| crystal | space group | case | theory | remark | lowest optical phonon at the zone centre (negative if imaginary) [cm⁻¹] |
|---|---|---|---|---|---|
| ordered CdSe<sub>0.2</sub>Te<sub>0.8</sub> | I4/mmm | - | rev-vdW-DF2 | - | 25.81 |
| KMgSb | P4/nmm | - | LDA | - | 77.33 |
| Sr<sub>2</sub>AsF | P4/mmm | -3% biaxial strain in the (001) plane | SevenNet-l3i5 (machine-learned potential) | - | 30.21 |
| MnFe<sub>3</sub> | Pm-3m | +0.5% biaxial strain in the (001) plane | GGA-PBEsol | doubtful | 151.6 |